Crystal & Space group & System & Theory & Remark & Work function φ [eV] & observed \\
\hline
Zr5Ag & P4/mmm & (101) surface, 6.1 Å film & DFT (PBEsol) & - & 3.57 & - \\
MgZr2Ir3 & P4/mmm & (101) surface, 12.4 Å film & DFT (PBEsol) & - & 3.68 & - \\
nickel silicide Ni$_5$Si & P$\bar{6}$2m & (10$\bar{1}$0)-oriented surface, 14.7 Å film & DFT (r2SCAN) & - & 4.58 & - \\
Sr-Ag-Zn-In compound SrAgZn$_2$In & Imm2 & (010)-oriented surface, 8.7 Å film & DFT (r2SCAN) & - & 3.41 & - \\
hafnium copper germanide HfCuGe$_2$ & P4/nmm & (101)-oriented surface, 10.4 Å film & rev-vdW-DF2 & - & 4.94 & - \\
Zr-Pd-Al compound Zr$_2$PdAl & - & (110) surface slab, about 11 Å thick, with Si for the outermost Al & hybrid DFT (HSE06) & - & 3.57 & - \\
LaCuZnGa2 & I-4m2 & (100) surface, 4.3 Å film & BEEF-vdW & - & 4.04 & - \\
niobium iron phosphide NbFeP & Pnma & (010)-oriented surface, 5.3 Å film & DFT (r2SCAN) & doubtful & 4.44 & - \\
Ti4MoC4 & I4/m & (001) surface, 6.5 Å film & hybrid DFT (HSE06) & - & 4.09 & - \\
Hf$_2$ZrCoCu$_2$Al$_3$(110) surface & Amm2 & 5.6 Å film & DFT (r2SCAN) & - & 3.88 & - \\
chromium oxide Cr$_2$O$_3$ & Immm & (010)-oriented surface, 5.8 Å film & PBEsol+SOC & not the ground state & 4.21 & Cr2O3 (R-3c): work function = 5 eV (approximate, Cr-deficient, p-type) \\
Pt-Au-Ag compound PtAuAg$_2$ & R$\bar{3}$m & (11$\bar{2}$0)-oriented surface, 4.2 Å film & optB88-vdW & - & 4.70 & - \\
zirconium aluminum nitride Zr$_3$AlN & - & (110) surface slab, about 10 Å thick & hybrid DFT (HSE06) & - & 3.21 & - \\
Cu6Zn & R-3 & (10-11) surface, 4.2 Å film & DFT (LDA) & - & 4.61 & - \\
In-Bi compound InBi & Pmmn & (010)-oriented surface, 14.1 Å film & HISS+SOC & - & 3.95 & - \\
Ti2MoMn3 & - & (110) film, about 8 Å thick, with Fe for the outermost Mn & DFT (r2SCAN) & doubtful & 4.50 & - \\
Ca-Rh-Al compound CaRh$_2$Al$_2$ & P4/mbm & (100)-oriented surface, 11.1 Å film & DFT (PBEsol) & - & 4.46 & - \\
tantalum tungsten boride Ta$_2$WB$_2$ & P4/mbm & (100)-oriented surface, 18.2 Å film & DFT (r2SCAN) & - & 4.29 & - \\
niobium molybdenum selenide Nb$_2$MoSe$_6$ & C2/m & freestanding sheet, 2 layers & rVV10 & - & 5.37 & - \\
zirconium titanium selenide ZrTi$_3$Se$_8$ & - & Al$_{Ti}$ in a sheet, 1 in 9 & DFT (r2SCAN) & - & 5.92 & - \\
Ba-Rh-In compound BaRh$_2$In & R$\bar{3}$m & (11$\bar{2}$0)-oriented surface, 6.9 Å film & hybrid DFT (HSE06) & - & 3.20 & - \\
gold tin phosphide AuSn$_5$P$_4$ & I4/mmm & (100)-oriented surface, 7.8 Å film & DFT (r2SCAN) & - & 4.74 & - \\
Pt-Au compound PtAu$_3$ & - & (11$\bar{2}$0) surface slab, about 7 Å thick ({110} on the underlying cubic axes), with Ni for the outermost Au & DFT (r2SCAN) & doubtful & 4.50 & - \\
nickel vanadium sulfide NiV$_2$S$_4$ & C2/m & (001)-oriented surface, 15.6 Å film & hybrid DFT (HSE06) & - & 5.38 & - \\